Computed values

amorphous SiO2 with 4.1 OH per nm², reaction O-H* + HfCp(NMe2)3 → O-Hf(C5H5)(NMe2)2* + HNMe2 (HfCp(NMe2)3 = (cyclopentadienyl)tris(dimethylamido)hafnium) at a full inhibitor layer of 1,3-dimethylimidazol-2-ylidene (bound by IMe + H* → C5H9N2*; 0.7 per nm²), 1.45 nm² cell by r2SCAN+rVV10 (remark: not checked against measurements; one patch of a glass that a learned potential made; the slab has a lower form) => reaction energy to the adsorbed products, relative to the separated reactants -2.15 eV
clean strained Si(001)-(2×1), ε∥ = −3.0%, reaction Si2H6(g) → SiH3* + SiH3* (dissociative adsorption; the two halves go to facing atoms of two dimer rows) at whichever two nearby dimer atoms give the lowest path (bare Si and bare Si), periodic surface cell, 2.22 nm² by rev-vdW-DF2//r2SCAN+rVV10 (remark: not checked against measurements; a state with two lone dangling bonds may have a lower, spin-polarized form) => reaction energy with the separated reactants as the zero of energy, to the product -1.65 eV
reaction Mo(EtCp)* → Mo(cyclo[C(CHCH3)CHCHCHCH])* + H* on Mo(110) by r2SCAN+rVV10//rev-vdW-DF2 (remark: this method puts whole depositions too far uphill) => energy of reaction with all species adsorbed separately -0.76 eV
CH4(a) → CH3(a) + H(a) on the Ru(0001) facet by r2SCAN+rVV10//rev-vdW-DF2 (remark: not checked against measurements) => energy of reaction with all species adsorbed separately -0.67 eV